BaZn2As2 [P-3m1], -1% biaxial strain in the (0001) plane; DFT-r2SCAN; unit cell dimension a: 4.239 Å; c-axis lattice parameter: 7.635 Å; density: 5.840 g cm⁻³; mean nearest-neighbour distance: 2.691 Å; shortest Zn nearest-neighbour distance: 2.546 Å; distance from Zn to its farthest first-shell neighbor: 2.593 Å
trigonal KMnVF6 (potassium manganese vanadium fluoride) [P312], ε_biax = -2% in the (0001) plane; DFT-HSE06; strain perpendicular to the (0001) plane: 2.576 %
TaVCo4Mo2 [P-4m2]; DFT-r2SCAN; formation energy per atom: 0.24 eV atom⁻¹
ullmannite-type IrBiSe, uniaxial [111] strain of -1.6%; DFT-HSE06; theoretical band gap: 1.14 eV
Ti3Pt2NiSi3 [Imm2]; DFT-PBEsol; theoretical minimum direct band gap: 0.911 eV
Ca2RhZnO6 [C2/m]; DFT-r2SCAN; density: 4.943 g cm⁻³; mean nearest-neighbour distance: 2.015 Å; unit cell dimension a: 9.412 Å; length of lattice vector b: 5.443 Å; c-axis lattice parameter: 5.517 Å; angle β between the conventional lattice vectors a and c: 125.0 deg
rhombohedral ZnAl4As4S [R3m]; DFT-PBEsol; Debye temperature from elastic constants: 375.0 K
tetragonal CaMoO3 (calcium molybdenum oxide) [I4/mcm]; WC (remark: doubtful: it includes the strain energy of another functional's geometry); formation energy per atom: -2.45 eV atom⁻¹; vs experimental value: CaMoO3 (Pnma): formation enthalpy = -299.4 kcal/mol (298 K)
monoclinic C16H28N2O2Hg [C2]; HSE06+D3; theoretical minimum direct band gap: 3.937 eV
trigonal Ca2Al2S2Se3 [P-3m1]; AK13; directionally averaged hole effective mass (harmonic mean): 0.961 m0
tetragonal CrRu2Ni9 intermetallic [P4/mmm]; DFT (LDA); theoretical band gap: 0.00 eV
tetragonal Pb4SSe2Te [P-4m2]; DFT-PBEsol; volume: 39.6 Å3/atom